Relaxed structures from a DFT study of randomly placed Ta atoms on Al sites in CuAl2 (I4/mcm); 11.9 per 100 lattice sites, or 18% of the Al sites

They can include metastable forms, forms that only their symmetry keeps from distorting, and reference structures, such as a clean host or a free molecule. Many lattices were held, and may come from another functional. Learned potentials proposed many of the starting structures, and made any amorphous part.

A periodic cell (115 Al, 70 Cu and 25 Ta atoms), relaxed in PBEsol with the lattice free:
210
Lattice="-11.7682 -6.0122 4.8118 -6.0251 12.2622 -4.8666 -2.9075 -9.0901 -12.0321" pbc="T T T"
Cu -8.715 3.299 -15.744
Al -9.901 1.534 -14.568
Ta -8.47 -0.682 -14.518
Cu -11.647 0.221 -13.31
Cu -9.041 -3.064 -13.246
Cu -8.699 3.145 -13.25
Al -7.087 -2.063 -12.178
Al -7.986 1.024 -12.154
Al -8.03 -5.155 -12.127
Al -5.089 -3.932 -12.118
Al -18.518 -1.787 -12.099
Al -13.804 1.293 -12.1
Al -10.822 2.408 -12.145
Ta -9.743 5.272 -12.066
Ta -3.733 -6.855 -12.006
Ta -13.92 -5.082 -12.037
Al -11.096 -3.992 -12.025
Ta -16.698 -3.859 -12.05
Al -12.714 -1.712 -12.03
Al -9.877 -1.012 -11.995
Ta -15.627 -0.699 -11.99
Cu -5.952 -5.826 -10.877
Cu -9.002 -3.121 -10.853
Cu -11.769 0.388 -10.918
Cu -8.712 -9.098 -10.84
Cu -11.689 -6.171 -10.82
Cu -17.788 -6.001 -10.822
Cu -14.568 -2.839 -10.807
Cu -6.172 -0.174 -10.835
Cu -8.818 2.989 -10.828
Al -15.703 1.29 -9.851
Al -7.832 5.134 -9.947
Al -6.661 -10.042 -9.847
Al -16.766 -1.916 -9.763
Al -17.034 -8.116 -9.687
Ta -4.852 -7.939 -9.664
Al -7.72 -7.021 -9.718
Al -13.792 -6.94 -9.704
Al -15.612 -5.002 -9.733
Al -6.999 -4.001 -9.656
Al -18.543 -3.926 -9.71
Al -13.87 -0.73 -9.681
Al -6.784 2.082 -9.745
Al -10.714 4.322 -9.654
Ta -12.604 -9.72 -9.582
Al -10.542 -8.026 -9.612
Al -3.833 -5.176 -9.6
Al -9.771 -5.132 -9.589
Al -12.791 -4.183 -9.576
Al -5.104 -2.102 -9.573
Ta -11.097 -1.963 -9.624
Al -8.152 -1.122 -9.591
Al -9.803 1.009 -9.551
Al -12.661 2.397 -9.612
Al -9.699 -11.009 -9.524
Al -19.731 -0.814 -9.541
Cu -14.938 -8.932 -8.493
Cu -17.854 -6.114 -8.477
Cu -6.001 -0.023 -8.492
Cu -17.668 0.182 -8.502
Cu -11.966 0.321 -8.488
Cu -8.775 3.127 -8.456
Cu -11.672 -11.993 -8.436
Cu -8.525 -8.947 -8.387
Cu -11.706 -6.118 -8.394
Cu -5.884 -5.835 -8.393
Cu -8.953 -3.163 -8.395
Cu -14.717 -2.906 -8.443
Cu -14.721 3.266 -8.438
Al -16.799 2.335 -7.354
Al -6.97 4.423 -7.362
Al -7.921 7.248 -7.425
Al -13.624 -10.859 -7.301
Ta -10.906 -9.685 -7.273
Al -12.997 -7.972 -7.293
Al -16.668 -4.302 -7.31
Ta -18.272 -2.174 -7.305
Al -6.957 -2.07 -7.264
Ta -9.931 -0.966 -7.314
Al -15.717 -0.873 -7.25
Al -3.947 -0.904 -7.28
Al -12.569 4.272 -7.347
Al -6.566 -7.874 -7.198
Al -15.94 -7.091 -7.202
Al -9.646 -6.998 -7.183
Ta -13.974 -5.226 -7.171
Al -7.866 -5.024 -7.169
Al -4.856 -3.918 -7.213
Al -11.095 -3.828 -7.231
Al -7.985 0.942 -7.245
Al -13.975 1.134 -7.25
Al -10.844 2.174 -7.188
Al -12.825 -1.85 -7.11
Ta -5.465 2.229 -7.116
Al -9.787 5.187 -7.144
Cu -15.025 -2.94 -6.097
Cu -2.901 -2.859 -6.063
Cu -5.998 -0.133 -6.058
Cu -17.643 0.282 -6.129
Cu -8.752 3.071 -6.081
Cu -14.58 3.417 -6.09
Cu -5.979 6.215 -6.131
Cu -11.804 6.371 -6.068
Cu -11.774 -11.978 -5.992
Cu -14.891 -9.055 -6.024
Cu -8.553 -8.897 -5.966
Cu -11.728 -6.178 -6.022
Cu -5.78 -5.865 -5.955
Cu -8.816 -3.061 -5.983
Cu -11.949 0.209 -6.049
Cu -8.814 9.228 -6.05
Ta -12.862 -3.938 -4.95
Ta -18.365 2.667 -4.976
Ta -5.234 3.965 -4.952
Al -12.641 -9.938 -4.873
Al -3.589 -5.056 -4.903
Al -9.897 -4.952 -4.855
Ta -10.999 -2.006 -4.889
Al -16.91 -1.863 -4.852
Al -4.054 1.061 -4.948
Al -15.79 1.499 -4.906
Ta -11.175 3.952 -4.933
Al -9.761 7.167 -4.87
Al -6.962 8.047 -4.896
Al -10.697 -8.111 -4.802
Al -13.838 -6.864 -4.822
Al -7.778 -6.842 -4.758
Al -15.746 -5.026 -4.782
Al -6.766 -3.891 -4.787
Al -4.837 -2.007 -4.81
Al -8.097 -0.946 -4.832
Al -2.012 -0.827 -4.787
Ta -14.191 -0.702 -4.849
Al -9.929 0.97 -4.823
Al -12.971 1.972 -4.8
Al -8.063 5.064 -4.755
Al -13.748 5.397 -4.816
Al -6.918 1.903 -4.677
Cu -17.698 0.342 -3.758
Cu -14.683 -8.966 -3.698
Cu -15.004 -2.996 -3.667
Cu -5.93 -0.165 -3.658
Cu -9.032 2.943 -3.694
Cu -3.018 2.984 -3.672
Cu -6.097 6.093 -3.65
Cu -11.769 -6.057 -3.605
Cu -5.69 -5.883 -3.588
Cu -8.801 -3.011 -3.565
Cu -2.814 -2.939 -3.621
Cu -11.985 0.109 -3.566
Cu -14.624 3.348 -3.615
Cu -11.746 6.283 -3.643
Cu -8.787 9.13 -3.613
Al -12.936 -1.984 -2.688
Al -12.644 -8.052 -2.452
Al -9.666 -6.894 -2.48
Al -13.829 -4.98 -2.465
Al -10.978 -3.868 -2.546
Al -15.858 -1.015 -2.488
Al -14.062 0.994 -2.483
Ta -6.916 3.874 -2.47
Al -9.879 4.913 -2.472
Al -4.167 5 -2.52
Al -13.626 -10.958 -2.386
Al -7.811 -4.99 -2.41
Al -4.828 -3.856 -2.402
Al -0.789 -1.982 -2.44
Al -10.084 -1.043 -2.407
Ta -8.078 0.778 -2.444
Al -2.023 1.039 -2.363
Al -5.038 1.923 -2.442
Al -10.984 2.127 -2.388
Al -16.878 2.351 -2.432
Al -8.087 6.976 -2.431
Al -10.987 8.417 -2.379
Al -6.841 -2.073 -2.302
Al -12.641 4.239 -2.336
Al -3.844 -0.983 -2.243
Al -15.614 5.227 -2.233
Al -13.772 7.207 -2.226
Cu -14.773 -3.002 -1.283
Cu -14.832 3.046 -1.263
Cu -3.002 3.153 -1.285
Cu -11.712 -5.955 -1.219
Cu -8.974 -2.984 -1.194
Cu -5.886 -0.13 -1.202
Cu -12.077 0.028 -1.196
Cu -8.94 2.922 -1.172
Cu -11.625 6.292 -1.235
Al -6.832 1.917 -0.196
Al -12.77 -3.931 -0.06
Ta -3.681 0.976 -0.057
Al -9.769 -4.946 0.045
Al -14.106 -0.916 -0.017
Al -1.845 -0.894 -0.05
Al -9.89 0.935 -0.035
Al -12.914 2.163 -0.006
Ta -17.016 4.086 0.019
Al -10.423 -7.741 0.063
Al -7.063 -4.11 0.125
Ta -5.052 -2.357 0.066
Al -10.921 -1.905 0.122
Al -7.935 -0.883 0.059
Al -15.959 1.199 0.061
Cu -11.712 -5.879 1.198
Cu -8.909 -2.91 1.224
Cu -12.045 0.098 1.168
Al -12.776 -1.969 2.373
Al -10.843 -3.767 2.497
Cu -11.635 -5.904 3.534

A periodic cell (115 Al, 70 Cu and 25 Ta atoms), relaxed in PBEsol with the lattice free:
210
Lattice="-3.0481 -3.0224 -12.0456 -3.0003 -14.9011 2.3449 -15.1858 3.0254 2.3949" pbc="T T T"
Cu -9.134 -3.046 -10.862
Cu -6.134 -6.035 -10.774
Cu -3.079 -3.206 -10.815
Ta -5.248 -14.045 -9.751
Al -7.023 -16.108 -9.692
Al -8.154 -12.931 -9.666
Ta -11.268 -8.205 -9.724
Al -10.297 -4.967 -9.716
Al -13.128 -3.905 -9.697
Al -7.093 -3.86 -9.708
Al -14.082 -0.991 -9.654
Al -5.107 -7.994 -9.623
Al -8.244 -6.805 -9.558
Al -4.013 -5.173 -9.632
Al -5.119 -2.16 -9.623
Al -9.986 -10.988 -9.546
Al -7.01 -9.863 -9.521
Ta -11.254 -2.009 -9.503
Cu -8.945 -14.987 -8.484
Cu -12.011 -11.929 -8.491
Cu -15.2 -8.93 -8.489
Cu -12.193 -6.029 -8.452
Cu -18.243 -5.895 -8.512
Cu -15.222 -3.063 -8.529
Cu -2.863 -3.056 -8.462
Cu -6.194 -11.951 -8.435
Cu -6.142 -5.778 -8.408
Cu -9.1 -3.118 -8.41
Cu -9.013 -8.924 -8.345
Ta -19.14 -14.149 -7.354
Al -12.934 -13.999 -7.355
Al -16.46 -12.905 -7.382
Ta -14.4 -11.255 -7.382
Al -13.154 -8.053 -7.362
Al -6.95 -14.069 -7.32
Al -10.038 -13.027 -7.336
Ta -17.372 -9.815 -7.26
Al -11.182 -9.836 -7.317
Al -10.17 -6.985 -7.29
Al -17.214 -3.94 -7.343
Al -11.185 -3.877 -7.268
Ta -13.049 -1.965 -7.348
Al -16.086 -1.032 -7.338
Ta -9.993 -0.815 -7.32
Al -11.075 -15.945 -7.204
Al -8.139 -11.005 -7.187
Al -19.268 -7.924 -7.174
Al -7.084 -7.788 -7.154
Al -4.173 -6.913 -7.221
Ta -15.997 -6.694 -7.25
Al -14.011 -4.822 -7.249
Al -4.725 -4.061 -7.211
Ta -6.846 -2.387 -7.189
Ta -5.215 -9.793 -7.117
Al -8.236 -5.012 -7.142
Cu -8.936 -15.038 -6.086
Cu -15.117 -14.549 -6.15
Cu -11.954 -11.832 -6.119
Cu -15.059 -8.972 -6.107
Cu -18.293 -5.8 -6.115
Cu -15.217 -2.995 -6.068
Cu -6.189 -12.094 -6.046
Cu -18.285 -11.942 -6.043
Cu -9.102 -8.984 -5.982
Cu -12.121 -5.973 -6.049
Cu -6.137 -5.671 -5.996
Cu -2.806 -3.083 -5.987
Cu -9.196 -2.985 -5.953
Al -20.232 -12.946 -5.016
Al -13.884 -12.806 -4.955
Ta -3.977 -11.033 -5.047
Al -16.109 -10.927 -5.008
Al -13.132 -9.947 -5.033
Al -19.215 -9.784 -4.988
Ta -17.233 -7.891 -5
Al -11.294 -1.83 -4.985
Al -8.089 -0.893 -5.035
Al -6.923 -16.021 -4.922
Al -17.261 -14.017 -4.93
Al -5.024 -13.984 -4.921
Ta -5.255 -7.981 -4.889
Al -14.263 -6.941 -4.938
Al -16.175 -5.057 -4.892
Al -10.111 -5.101 -4.874
Al -5 -2.21 -4.884
Al -17.239 -2.116 -4.878
Al -14.055 -1.016 -4.857
Ta -10.954 -13.925 -4.806
Al -8.149 -13.013 -4.808
Al -9.967 -11.063 -4.787
Al -6.985 -10.048 -4.824
Al -11.129 -8.068 -4.837
Al -8.093 -6.863 -4.778
Al -13.088 -3.803 -4.845
Al -16.04 0.929 -4.831
Al -4.108 -4.956 -4.581
Al -7.157 -3.694 -4.644
Cu -8.853 -15.083 -3.656
Cu -15.128 -14.634 -3.709
Cu -18.146 -11.934 -3.687
Cu -12.074 -11.72 -3.654
Cu -15.08 -8.922 -3.679
Cu -3.024 -8.898 -3.676
Cu -12.21 -6.065 -3.699
Cu -18.174 -5.748 -3.674
Cu -15.236 -3.07 -3.658
Cu -6.059 -12.03 -3.638
Cu -8.983 -8.921 -3.622
Cu -6.2 -5.763 -3.564
Cu -9.5 -3.038 -3.62
Cu -2.943 -2.96 -3.605
Cu -6.024 -0.274 -3.596
Cu -12.1 0.168 -3.636
Al -12.907 -13.878 -2.569
Al -17.117 -9.85 -2.596
Al -5.031 -9.868 -2.615
Al -5.084 -15.812 -2.504
Al -3.931 -12.792 -2.549
Al -16.119 -12.745 -2.469
Al -14.127 -10.87 -2.487
Al -13.051 -8.132 -2.492
Al -6.882 -7.947 -2.495
Al -16.251 -6.936 -2.526
Al -10.107 -6.908 -2.472
Al -4.105 -6.856 -2.514
Al -14.196 -5.04 -2.47
Ta -12.943 -2.161 -2.482
Al -8.061 -10.988 -2.378
Al -10.887 -9.938 -2.37
Al -2.067 -5.049 -2.404
Al -17.382 -3.816 -2.401
Ta -5.407 -3.45 -2.354
Al -7.586 -1.877 -2.449
Al -15.981 -0.999 -2.441
Al -10.253 -1.006 -2.39
Al -14.18 0.987 -2.424
Al -7.109 -13.877 -2.343
Ta -10.017 -12.942 -2.325
Al -8.177 -4.96 -2.309
Al -3.961 -0.956 -2.329
Al -11.205 -4.219 -2.244
Cu -18.194 -11.897 -1.285
Cu -5.932 -11.823 -1.268
Cu -12.167 -11.748 -1.261
Cu -15.135 -8.903 -1.281
Cu -3.119 -8.783 -1.259
Cu -12.257 -6.171 -1.251
Cu -8.937 -8.779 -1.247
Cu -5.955 -5.786 -1.189
Cu -15.238 -3.058 -1.243
Cu -9.314 -3.088 -1.174
Cu -2.985 -3.005 -1.21
Cu -6.085 -0.188 -1.235
Cu -12.197 0.099 -1.22
Ta -11.316 -14.042 -0.087
Al -5.124 -13.962 -0.093
Al -14.17 -12.776 -0.118
Al -16.149 -10.903 -0.09
Al -3.869 -10.828 -0.078
Al -17.238 -7.814 -0.069
Al -3.977 -4.931 -0.058
Al -13.119 -3.937 -0.118
Al -14.158 -1.046 -0.136
Al -16.069 0.876 -0.055
Al -8.216 -12.945 0.026
Al -13.126 -9.766 0.042
Al -6.912 -9.833 -0.008
Al -11.116 -8.062 0.006
Al -5.035 -7.809 -0.021
Al -7.69 -6.984 0.025
Al -14.346 -6.859 -0.031
Al -2.029 -6.88 0.002
Ta -9.857 -5.465 0.037
Al -16.225 -4.986 0
Al -1.03 -3.957 -0.024
Al -7.144 -3.839 0.026
Al -11.241 -2.02 -0.022
Al -5.072 -2.023 0.044
Al -2.046 -1.054 0.021
Ta -8.325 -0.771 -0.027
Al -10.158 1.089 -0.023
Al -10.03 -11.061 0.071
Cu -5.85 -11.874 1.083
Cu -18.224 -11.814 1.105
Cu -12.255 -11.838 1.106
Cu -15.258 -8.877 1.083
Cu -8.98 -8.85 1.119
Cu -12.268 -5.946 1.098
Cu -12.209 -0.004 1.144
Cu -3.16 -8.774 1.207
Cu -15.151 -2.975 1.152
Cu -9.242 -3 1.18
Cu -5.889 -5.843 1.291
Ta -6.912 -13.996 2.288
Al -10.139 -12.96 2.301
Al -16.131 -12.807 2.336
Ta -8.072 -11.104 2.271
Al -14.26 -10.926 2.33
Ta -11.177 -9.785 2.343
Al -11.136 -4.05 2.298
Al -13.063 -2.113 2.331
Al -14.217 0.913 2.342
Al -17.254 -9.815 2.405
Al -10.252 -7.021 2.42
Al -13.225 -7.906 2.451
Ta -16.18 -6.75 2.488
Al -14.145 -4.923 2.536
Cu -18.243 -12.006 3.474
Cu -12.136 -11.851 3.507
Cu -15.253 -8.966 3.481

A periodic cell (115 Al, 70 Cu and 25 Ta atoms), relaxed in PBEsol with the lattice free:
210
Lattice="11.7487 -6.1309 -0.0105 -2.9723 -9.2465 12.0943 -2.9227 -9.1899 -12.0394" pbc="T T T"
Cu -2.819 -9.306 -10.837
Al 6.91 -14.416 -9.759
Al 3.962 -13.192 -9.656
Al 2.112 -11.23 -9.593
Al -0.882 -10.251 -9.441
Cu 8.762 -15.374 -8.435
Cu 2.921 -15.092 -8.413
Cu 5.94 -12.479 -8.386
Cu 0.058 -12.386 -8.447
Cu 3.097 -9.178 -8.441
Al 3.956 -11.171 -7.277
Al -1.158 -14.277 -7.218
Ta -2.083 -11.437 -7.21
Al 6.79 -10.403 -7.2
Ta 1.023 -10.251 -7.187
Ta -0.798 -8.308 -7.215
Al 6.815 -16.48 -7.136
Al 4.969 -14.435 -7.127
Al 7.955 -13.348 -7.081
Al 2.053 -13.077 -7.148
Cu 2.76 -15.24 -6.069
Cu 5.691 -18.468 -5.996
Cu 5.765 -12.292 -5.997
Cu -2.931 -9.306 -5.996
Cu 3.135 -9.194 -5.982
Cu 0.245 -6.076 -6.015
Cu -0.011 -12.416 -5.946
Al 6.649 -20.479 -4.85
Al -2.2 -13.295 -4.909
Al -0.869 -10.266 -4.946
Al 0.89 -8.345 -4.873
Ta -1.936 -7.089 -4.894
Al -0.982 -4.166 -4.928
Al 7.729 -17.388 -4.848
Al 1.909 -17.271 -4.828
Ta 4.852 -16.297 -4.782
Ta 6.751 -14.473 -4.758
Al 3.874 -13.347 -4.812
Ta 7.946 -11.416 -4.78
Al -1.106 -16.362 -4.667
Al 0.722 -14.416 -4.74
Al 1.869 -11.336 -4.698
Al 5.078 -10.18 -4.718
Al 6.866 -8.237 -4.678
Al 3.908 -7.183 -4.736
Cu 8.938 -9.186 -3.652
Cu 2.739 -15.207 -3.629
Cu 5.775 -12.256 -3.57
Cu 2.909 -9.372 -3.638
Cu -2.724 -9.258 -3.578
Cu 0.304 -6.07 -3.628
Cu 5.696 -18.52 -3.534
Cu -3.141 -15.305 -3.535
Cu -0.277 -12.374 -3.544
Al 7.917 -13.343 -2.552
Ta 6.783 -16.276 -2.475
Al 4.93 -14.322 -2.489
Al 9.82 -11.336 -2.538
Al 10.841 -8.137 -2.452
Ta 3.617 -5.354 -2.47
Al 0.925 -3.964 -2.461
Al 3.709 -17.235 -2.432
Al -4.988 -16.509 -2.38
Al 1.78 -13.217 -2.376
Al -4.029 -13.132 -2.37
Al 3.8 -11.301 -2.379
Al 6.919 -10.171 -2.441
Ta 4.974 -8.292 -2.411
Al -0.903 -7.976 -2.442
Al 1.986 -7.498 -2.413
Ta 8.104 -6.999 -2.385
Al 5.045 -20.587 -2.298
Al 1.983 -19.457 -2.295
Al -1.982 -17.398 -2.278
Al -2.141 -11.261 -2.313
Ta 0.678 -10.163 -2.324
Ta 0.725 -16.256 -2.187
Al -1.221 -14.384 -2.225
Cu 0.018 -18.529 -1.156
Cu 2.927 -15.102 -1.222
Cu 5.949 -12.232 -1.225
Cu 8.941 -9.271 -1.232
Cu -2.797 -9.136 -1.161
Cu 5.879 -6.178 -1.169
Cu 0.143 -6.061 -1.23
Cu 2.875 -3.032 -1.218
Cu 3.069 -21.577 -1.108
Cu 5.608 -18.281 -1.119
Cu -3.303 -15.218 -1.082
Cu -0.216 -12.356 -1.107
Cu 2.921 -9.354 -1.122
Al 4.937 -4.068 -0.243
Al 4.938 -16.158 -0.083
Al 6.887 -14.305 -0.095
Al 5.02 -10.131 -0.058
Al 6.808 -8.222 -0.102
Al 3.846 -7.107 -0.121
Al 7.989 -5.248 -0.058
Al 1.028 -20.527 0.027
Al -1.936 -19.428 0.039
Ta 2.27 -17.556 -0.026
Al 7.738 -17.271 0.011
Al 3.9 -13.182 -0.024
Al 1.911 -11.329 -0.019
Al 0.867 -8.321 -0.03
Al 9.82 -7.164 -0.039
Al -2.031 -7.041 0.02
Al 2.085 -5.072 0.012
Al -0.92 -4.138 0.011
Al 0.941 -2.151 0.044
Ta 5.465 -22.272 0.054
Al 3.966 -19.693 0.13
Al -3.758 -17.415 0.098
Ta -1.01 -16.395 0.097
Al 0.881 -14.451 0.066
Al 7.848 -11.179 0.101
Al -0.906 -10.278 0.094
Al 6.833 -20.017 0.194
Al -2.121 -13.298 0.182
Cu 5.866 -12.269 1.144
Cu 0.053 -6.164 1.149
Cu 3.013 -21.709 1.249
Cu 3.017 -15.211 1.183
Cu -2.919 -9.222 1.218
Cu 2.98 -9.171 1.245
Cu 8.826 -9.153 1.17
Cu 5.903 -6.002 1.204
Cu 3.02 -3.014 1.199
Cu 0.058 -18.522 1.262
Cu 5.749 -18.194 1.294
Cu -3.133 -15.277 1.33
Cu -0.034 -12.358 1.289
Al 1.05 -16.509 2.294
Al 9.62 -11.275 2.34
Al -0.898 -8.248 2.325
Al 3.901 -5.069 2.321
Ta 2.308 -19.394 2.403
Al 3.84 -17.175 2.374
Al -0.866 -14.531 2.406
Al 7.813 -13.347 2.388
Al 2.144 -13.236 2.374
Al 0.914 -10.232 2.381
Ta 6.425 -9.897 2.393
Al 1.988 -7.066 2.367
Al 7.789 -7.146 2.386
Al 4.959 -20.688 2.463
Al -1.997 -17.5 2.528
Al -2.06 -11.32 2.466
Al 3.881 -11.218 2.49
Al 10.786 -8.228 2.495
Al 4.753 -7.848 2.487
Al 0.866 -4.053 2.467
Al -4.971 -16.48 2.567
Al 6.819 -16.283 2.604
Al 4.962 -14.3 2.569
Al -3.92 -13.223 2.655
Cu 5.678 -18.541 3.61
Cu 2.919 -15.307 3.616
Cu 0.167 -12.372 3.624
Cu 5.873 -12.264 3.567
Cu -2.799 -9.211 3.631
Cu 8.669 -9.159 3.56
Cu 2.803 -9.011 3.622
Cu -0.116 -6.253 3.561
Cu -2.9 -15.341 3.68
Al 2.143 -17.519 4.731
Al 7.72 -11.183 4.718
Al 5.003 -16.391 4.833
Al 0.95 -14.475 4.8
Ta 6.771 -14.385 4.829
Al -1.84 -13.328 4.838
Al 1.962 -10.97 4.807
Al 0.696 -8.28 4.836
Al 6.667 -8.135 4.77
Al 3.695 -6.963 4.831
Ta -1.047 -4.135 4.789
Al 6.767 -20.6 4.929
Ta 7.954 -17.569 4.868
Al -0.927 -16.532 4.893
Ta 3.635 -13.024 4.871
Al -0.973 -10.46 4.857
Ta 4.845 -10.238 4.923
Al -2.208 -7.059 4.853
Cu 5.751 -18.473 6.025
Cu 2.959 -15.49 6.003
Cu 0.276 -12.35 6.012
Cu 2.791 -9.008 6.044
Cu 5.898 -12.265 6.123
Cu -2.83 -9.243 6.071
Cu -0.136 -6.264 6.065
Al 6.766 -16.315 7.146
Al -0.749 -14.334 7.187
Al 4.955 -14.346 7.223
Al -2.112 -11.391 7.213
Al 7.852 -13.398 7.252
Al 3.806 -11.373 7.316
Al 0.916 -10.231 7.341
Al 6.603 -10.092 7.266
Al -0.913 -8.264 7.323
Al 2.083 -13.377 7.437
Cu 2.952 -15.44 8.428
Cu -0.096 -12.263 8.389
Cu 2.941 -9.222 8.419
Cu 5.961 -12.213 8.515
Cu -2.92 -9.299 8.474
Al -0.844 -10.252 9.644
Ta 3.901 -13.342 9.692
Ta 2.081 -11.453 9.667
Al 6.971 -14.275 9.794
Cu -2.812 -9.342 10.921
